r2SCAN+rVV10 predicts that In2Se3-oct on HfNI (remark: unreliable, as it has next to no gap) has an interfacial binding energy (Eb) of 15.1 meV/Å^2 and an interlayer separation of 3.64 Å. r2SCAN+rVV10 gives cubic GaAs(110)/cubic ZnGa2O4(110) a separation work of 1.15 J m⁻², a shortest interatomic distance across the interface of 1.93 Å and an interfacial dipole shift of -0.0269 eV. DFT-PBEsol gives CoSi3Ta8 (P422) a net magnetization of 0.0 μB/atom. r2SCAN+rVV10 with HSE06 band edges predicts that Fm-3m SrF2(111) on F-43m CdS(111)A, fit 2 has a valence band discontinuity ΔEv (positive if higher in SrF2) of -3.68 eV and a conduction band discontinuity ΔEc (positive if higher in SrF2) of 3.29 eV.